[r2SCAN] Zn2SiS4 in C222_1: formation enthalpy = -0.82 eV atom⁻¹